| Compound | Symmetry | System | Functional | Remark | Result |
|---|---|---|---|---|---|
| Ir₂RhSi₂ | No. 164 | no spin | PBE | - | E_form -0.7 eV per atom |
| CsInSe₆Sn₂ | No. 1 | - | HSE06 | - | calculated smallest direct gap 2.27 eV |
| BLuRh₂ | No. 180 | - | r2SCAN | - | E_form -0.8 eV per atom |
| BaNiO₂ | No. 47 | - | r2SCAN+U | - | highest magnetic moment on any atom 1.58 μB; magnetization 0.00 T; energetic preference for ferromagnetism over the lowest-lying alternative ordering -130 meV per magnetic atom |
| K3AuO2 | Ibam | - | r2SCAN+rVV10 | - | net spin moment 0.0 μ_B/atom |
| Al₂NiTc | No. 225 | - | r2SCAN | - | net spin moment 0.0 μ_B/atom |
| MnV₃O₂(OH)₉·H₂O | No. 1 | - | r2SCAN+U+rVV10 | the magnetic order is undecided | highest magnetic moment on any atom 4.17 μB; magnetization 0.50 T; energetic preference for ferromagnetism over the lowest-lying alternative ordering 0.0 meV per magnetic atom |
| Y2Cu2O5 | I41/amd | - | r2SCAN | - | highest magnetic moment on any atom 0.55 μB; magnetization 0.00 T; energetic preference for ferromagnetism over the lowest-lying alternative ordering -67 meV per magnetic atom |
| Si2O(SO4)3 | R-3c | - | r2SCAN | - | E_form -1.8 eV per atom |
| La₂Pt₂Sb | No. 71 | - | r2SCAN | - | crystal density 10.66 g/cm3; energy above the convex hull of competing phases 84 meV atom⁻¹; cohesive energy (E_coh) 5.58 eV per atom; DOS at EF 0.76 per eV per atom |
| Rb2HgGeO4 | I-4 | - | HSE06 with spin-orbit coupling | - | calculated Eg 3.0 eV |
| tantalum dioxide fluoride (TaO₂F) | No. 123 | - | r2SCAN+rVV10 | - | atomic volume 15 Å^3/atom |
| Na3TiOF5 | P21 | - | r2SCAN | - | net spin moment 0.0 μ_B/atom |
| Ca2MnGe2 | Cmcm | - | PBE | - | calculated Eg 0.0 eV |
| A15 vanadium-gallium | No. 223 | - | PBE | - | net spin moment 0.2 μ_B/atom |
| Ba₂ClGaO₃ | No. 129 | - | HSE06 | - | calculated smallest direct gap 3.82 eV |
| MgO₆ScV₂ | No. 1 | - | r2SCAN+U | - | atomic volume 10 Å^3/atom |
| F₆MgNiRb₂ | No. 123 | - | r2SCAN+U | - | crystal density 4.54 g/cm3; energy above the convex hull of competing phases -8 meV atom⁻¹ |
| potassium gallium disulfide (KGaS₂) | No. 5 | no spin | PBE | - | calculated Eg 2.1 eV |
| BeCoFeP | No. 129 | - | PBE | - | bulk modulus K 246 GPa |
| Be₂Si₂U | No. 12 | - | r2SCAN | - | atomic volume 16 Å^3/atom |
| NaH₂BCO₅ | No. 4 | - | r2SCAN+rVV10 | - | net spin moment 0.0 μ_B/atom |
| Al₂CePt₅ | No. 139 | - | r2SCAN | - | crystal density 14.87 g/cm3; cohesive energy (E_coh) 6.01 eV per atom |
| BBe₄Nb | No. 187 | - | r2SCAN | - | calculated Eg 0.0 eV |
| MnAlCrO4 | Imma | - | r2SCAN+U | - | atomic volume 10 Å^3/atom |
| Rb3LiPd2O4 | P2/m | - | r2SCAN | - | E_form -1.1 eV per atom |
| CaF₆Mo | No. 128 | - | r2SCAN+U | - | E_form -3.3 eV per atom |
| Co₂MnZn | No. 225 | - | r2SCAN | - | E_form 0.0 eV per atom |
| MnPd3N | Pm-3m | - | PBE | - | crystal density 9.07 g/cm3; energy above the convex hull of competing phases 367 meV atom⁻¹; cohesive energy (E_coh) 3.87 eV per atom; DOS at EF 0.67 per eV per atom |
| Mn2InO4 | Imma | - | a study of an altermagnet's splitting in HSE06 (with r2SCAN+rVV10's k-mesh correction) | - | HSE06 mean altermagnetic band splitting 0.067 eV |
| RbBeF3 | Pm-3m | - | r2SCAN | - | εp of occupied Rb states -5.64 eV; E_min(F p band) − E_max(Rb p band) -1.26 eV |
| Bi₂BrO₄Tl | No. 123 | - | r2SCAN | - | high-frequency dielectric constant ε∞ (r2SCAN) 5.91 |